Simulation summary

gaseous Ta(NMe2)5, name: pentakis(dimethylamido)tantalum (PDMAT)
functional: ωB97M-V without VV10//ωB97X-D3(BJ)
permanent electric dipole moment: 0.71 D

gaseous Y(tBu)Cl2, name: (tert-butyl)dichloroyttrium
functional: ωB97M-V without VV10//ωB97X-D3(BJ)
permanent electric dipole moment: 2.95 D